Computed values

Compound  Space group  Method  Remark  Result
P21/m Pt6Si5(001) on P-6m2 LiPd(0001)  -  r2SCAN+rVV10  -  work per unit area to separate the interface into two free surfaces 3.47 J/m²; minimum atom–atom distance between film and substrate 2.30 angstrom; ΔΦ (Pt$_6$Si$_5$ relative to LiPd) -0.232 eV
Zn/amorphous SiO$_2$ stack  -  r2SCAN  a learned potential made the glass  effective gate work function φ$_m$,eff 4.11 eV; Φ$_m$ of the separated electrode 4.17 eV; unrelaxed work of separation 0.197 J/m²
ordered BeGeAs$_{0.5}$P$_{1.5}$  C2  HSE06 with spin-orbit coupling where it matters, over all directions  -  effective mass of electrons 0.42 m_e
PdSi(111) (Pnma) on a Cu(110) (Fm$\bar{3}$m) substrate, coincidence cell 4  -  r2SCAN+rVV10  -  work per unit area to separate the interface into two free surfaces 2.83 J/m²; minimum atom–atom distance between film and substrate 2.18 angstrom; ΔΦ (PdSi relative to Cu) 0.269 eV